First-principles data

Within DFT (r2SCAN), Ni3Fe [I4/mmm] is found to have a S-wave velocity of the polycrystalline material of 3.330 km/s and a Debye temperature from elastic constants of 500.2 K. Measurements on Ni3Fe (phase not stated) find a Debye temperature of 400 K (calorimetric, approximate value, specific heat).

AsB8P6Sb [Amm2, No. 38] (uniaxial strain ∥ [001]: -1.2%) was studied in GFN1-xTB (tight binding), where its V/N equals 12.5 Å3/atom.